Q: What does r2SCAN+SOC give for Pt_Ge in beta-Ge3N4 (on 1 of 12 sublattice sites) (remark: doubtful: it includes the strain energy of another functional's geometry)?
A: The substitution energy is 5.13 eV.

Q: What does HSE06 give for rhombohedral Hf2Ti2C3N(11-20) [#166] (film thickness 6.3 Å)?
A: The work function is 3.03 eV.

Task: estimate the r2SCAN+D3(BJ) result for monoclinic Sr2SnO2S2 [#12].
Answer: energy of formation -2.23 eV per atom

Task: estimate the MS2 result for Pb_Sb (site 1 of 2) in tetragonal Sc8BiSb5 [#82] (on 1 of 10 sublattice sites).
Answer: density of states within about 0.4 eV of the Fermi level 0.927 states/eV per atom

Task: estimate the HSE06 result for Cd_Al in orthorhombic Y3AlO6 [#36] (on 1 of 4 sublattice sites).
Answer: calculated widest gap near the Fermi level 3.240 eV, calculated gap between filled and empty levels 2.084 eV, net spin moment of the cell 1 μB and largest spin moment on one atom 0.549 μB

Task: estimate the PBEsol result for V_B (q = 0) (4-fold site) in tetragonal CeNiB4 [#139] (24-atom supercell, referenced to the pure elements).
Answer: defect formation energy 2.90 eV

Q: What does PBEsol give for Ga_Zn (14-fold site) in monoclinic LaPd4Zn8 [#12] (on 1 of 16 sublattice sites)?
A: The substitution energy is -0.30 eV.

Task: estimate the PBEsol result for a neutral S vacancy (site 4 of 5) in Cd7HgS7Se [Cm] (32-atom cell).
Answer: calculated widest gap near the Fermi level 1.187 eV and calculated gap between filled and empty levels 1.187 eV

Q: What does PET-OMAD-S (machine-learned potential) give for Zn substituting for Au in La3AuGa3Ge2 [P31m] (1 in 6)?
A: The substitution energy is 0.82 eV.

Q: What does SCAN+rVV10 give for monoclinic Cd4FeOTe2Se2 [#5]?
A: The net moment is 0.40 μB per atom.

Q: What does r2SCAN+D3(BJ) give for rhombohedral ordered Rb0.5Na0.5HgBr3(11-20) [#148] (film thickness 10.7 Å)?
A: The ionization potential is 7.13 eV.

Q: What does r2SCAN give for P_i (q = 0) in rhombohedral Y8ZnP3Te4 [#166] (32-atom supercell, referenced to the pure elements)?
A: The defect formation energy is -1.05 eV.

Task: estimate the r2SCAN result for tetragonal Ag3Cu2 [#129].
Answer: lattice constant a 2.867 Å, lattice constant c 18.18 Å, density 10.01 g/cm³, mean distance to the nearest neighbour 2.670 Å and shortest distance between two atoms 2.461 Å

Task: estimate the r2SCAN result for the (11-20) surface of In2Ga3AsSb4 [R3m] (6.6 Å film).
Answer: ionization potential 4.89 eV

Q: What does r2SCAN give for Sb_Ge in orthorhombic MgPt7Ge2Bi2 [#69] (on 1 of 4 sublattice sites)?
A: The substitution energy is -0.10 eV.

Q: What does r2SCAN+SOC give for tetragonal CaLa9Y2 [#123]?
A: The density of states within about 0.4 eV of the Fermi level is 1.469 states/eV per atom.